First-principles data

Task: estimate the r2SCAN+rVV10 result for the reaction B-O + H2 → B-H + H-O of one molecule with one B-O bond in borosilicate glass with a 4:15 molar ratio of boron to silicon (model composition Si30B8O72) (at one 1.36 Å bond picked as typical, with the attacked B bonded to 3 O, and the leaving O to 1 B and 1 Si at an angle of 125° to the bond, at the transition state) (remark: the glass is a bond-switching model; the attacked bond doesn't fully break).
Answer: net atomic charge on the attacked B (Bader) 2.36 e, QTAIM charge of the leaving O atom -1.50 e, Bader charge of the molecule-derived attacking H -0.52 e and transferred-H Bader charge 0.48 e

Q: What does r2SCAN+rVV10 give for the reaction B-O + CH3OH → B-OCH3 + H-O of one molecule with one B-O bond in B- and P-doped silica glass with B:P:Si = 3:2:14 (simulated as Si28B6P4O75) (at one 1.38 Å bond picked for a low transition state, with the attacked B bonded to 3 O, and the leaving O to 1 B and 1 Si at an angle of 127° to the bond, in the product) (remark: the glass is a bond-switching model)?
A: The net atomic charge on the attacked B (Bader) is 2.42 e, the QTAIM charge of the leaving O atom is -1.48 e, the net Bader charge on the reacting molecule's O is -1.40 e and the transferred-H Bader charge is 0.66 e.